Simulation summary

formula, space group, system, method, remark, a_iso(⁹¹Zr) [MHz]
m-ZrO2, -, "Ca_Zr-Si_Zr complex, charge -1, spin 1/2, about C1 symmetry, nucleus: Zr with 7 O at 2.07 to 2.26 Å, 2.26 Å from the atom with the most spin", PBEsol on HSE06 geometries, this charge is never the stable one; the isotropic part is numerically unsure by about 3 MHz; the isotropic part lacks core polarization, 9.21
ordered Hf0.5Zr0.5O2, "Pc, #7", "La_Hf-Si_Hf complex, polar orthorhombic phase, Hf and Zr in alternate (001) planes, charge 0, spin 1/2, about C1 symmetry, nucleus: Zr with 7 O at 2.06 to 2.33 Å, 2.17 Å from the atom with the most spin", r2SCAN on HSE06 geometries, "a lower, rearranged state exists; the isotropic part is numerically unsure by about 3 MHz; the isotropic part lacks core polarization; in a test radical the isotropic part was over 25% off the all-electron value", 0.32